First-principles data

Q: What does r2SCAN give for Zr5CAs3 in P6_3/mcm?
A: The n(Zr 4d) per atom summed over filled states is 3.1, the centre of gravity of the occupied Zr 4d states with respect to the Fermi energy is -2.84 eV, the n(C 2p) per atom summed over filled states is 3.3, the centre of gravity of the occupied C 2p states with respect to the Fermi energy is -3.34 eV, the n(As 4s) per atom summed over filled states is 1.5 and the centre of gravity of the occupied As 4s states with respect to the Fermi energy is -12.13 eV.

Q: What does r2SCAN+U give for Rb2UTaO6 in Fm-3m?
A: The n(Ta 5d) per atom summed over filled states is 2.3, the centroid of the occupied Ta 5d PDOS (E_VBM = 0) is -3.90 eV, the n(O 2p) per atom summed over filled states is 4.8 and the centroid of the occupied O 2p PDOS (E_VBM = 0) is -2.53 eV.